First-principles data

r2SCAN gives the (100) facet of cubic PbGe$_{53}$ (No. 216) a surface energy per unit area of 1.14 J/m2.

r²SCAN+rVV10, against HSE06's band edges predicts that interstitial H in kesterite Cu$_{2}$ZnSiTe$_{4}$ has a donor energy level below the bottom of the conduction band of 0.94 eV, an acceptor level position above E$_{v}$ of 0.33 eV, an energy separation between the deepest defect level and the nearest band edge of 0.33 eV and a formation energy of H_i⁺ at the VBM of 1.50 eV.

r²SCAN+U gives the (111) facet of cubic Y$_{2}$Ni$_{2}$O$_{7}$ (No. 227) (non-spin-polarized) (remark: may be polar) a surface energy per unit area of 1.43 J/m2.

the study of a defect (r²SCAN, against HSE06's band edges) gives Li on the Mg site in cubic Mg$_{3}$HgS$_{4}$ (No. 215) an E$_{form}$ (mid-gap Fermi level, growth conditions favoring the defect) of 0.47 eV.

r²SCAN+U gives CdFe15TiGe7O32 (Cm) a density ρ of 5.47 g/cm3 and an E$_{compound}$ − E$_{competing}$ phases of 25 meV/atom.

r2SCAN predicts that monoclinic Ba$_{3}$Sr$_{2}$(O$_{2}$)$_{4}$F$_{2}$ (No. 12) has a shear modulus of 39 GPa and an elastic modulus (E) of 99 GPa.

r²SCAN+U predicts that MgNiP2O7 (C2) has a largest local moment of 1.74 Bohr magnetons, a magnetic polarization J of 0.00 T and an energy change from FM to the most stable non-FM ordering of -2 meV per magnetic atom.

the RPA on parting layers (on PBEsol's orbitals, with r²SCAN+D4's spacing and relaxation) predicts that tetragonal CdF$_{2}$·2H$_{2}$O (No. 119) has a RPA interlayer binding energy of 82.5 meV/Å².

HSE06, as a correction to r²SCAN predicts that the (101) facet of monoclinic Rb$_{3}$LuH$_{6}$ (No. 14) (remark: about 1.0 eV more on a face of like energy) has an ionization energy of the lowest-energy surface (HSE06) of 4.66 eV and an electron affinity (EA) from the HSE06 hybrid functional of 0.49 eV.

r2SCAN gives rhombohedral Sc$_{2}$Zr$_{5}$O$_{13}$ (No. 146) a mean atomic volume of 11.5 Å³ per atom.

r2SCAN gives trigonal Fe$_{2}$Al (No. 164) a net spin moment of 1.60 Bohr magnetons per atom.

r2SCAN predicts that trigonal Ti$_{6}$O$_{7}$ (No. 152) has a weighted surface energy of the Wulff shape of 1.38 J/m2, an ECS flatness of 1.19, an elongation of the Wulff shape of 1, a sphericity (Wulff construction) of 0.88 and an energy of formation of a 5 nm nanocrystal of -2.780 eV atom⁻¹.

HSE06 gives hexagonal Ga$_{4}$SeS$_{3}$ (No. 194) a mean atomic volume of 25.2 Å³ per atom.

r2SCAN predicts that the (11$\bar{2}$0) facet of hexagonal Nb$_{2}$Co$_{3}$Al (No. 194) has a work function φ of 4.21 eV.

a search for hops corrected in HSE06 (with a learned potential, which alone relaxed some or all structures) gives orthorhombic K$_{2}$MgSiS$_{4}$ (No. 70) (ion: K, by: vacancy, directions: 1) a HSE06 hybrid-functional diffusion barrier of potassium vacancies along the easiest route of 0.22 eV.

r²SCAN+rVV10 gives rhombohedral Ho$_{7}$FeI$_{12}$ (No. 148) an incompressibility of 23 GPa.

r2SCAN gives hexagonal Cs$_{6}$KCaV$_{2}$SbO$_{8}$ (No. 194) a ΔE$_{f}$ of -2.17 eV atom⁻¹.

r2SCAN gives tetragonal Sr$_{2}$HoOsO$_{6}$ (No. 87) a mean atomic volume of 13.7 Å³ per atom.

LDA gives Ge1 Pt2 Sm1 (#62) an incompressibility of 161 GPa.

r²SCAN+rVV10 gives trigonal Na$_{2}$Li$_{2}$MgB$_{4}$ (No. 164) a ΔE$_{f}$ of -0.08 eV atom⁻¹.

r²SCAN+rVV10 predicts that NaHS4 (P-1) has a ΔE$_{f}$ of -0.36 eV atom⁻¹.

r2SCAN gives NiTi4Te8 (P3m1) a net spin moment of 0.00 Bohr magnetons per atom.

r²SCAN with independent particles and HSE06's gap, where absorption reaches 1 per μm gives monoclinic Na$_{2}$Li$_{2}$Sr$_{2}$CaSi$_{2}$N$_{6}$ (No. 8) (gap: HSE06, wavelength: 589, thickness: 500) (remark: by direct transitions alone, 0.31 eV above the indirect gap) a photon energy at which the absorption coefficient reaches 1 μm⁻¹ of 3.55 eV.

r²SCAN+rVV10 predicts that NaMg2Hf2Zr (P-6m2) has a ΔE$_{f}$ of 0.11 eV atom⁻¹.